Task: estimate the rVV10 result for triclinic C10H18Br2N4S2Sn (space group #2).
Answer: lowest zone-center optical phonon frequency (negative if imaginary) 34.77 1/cm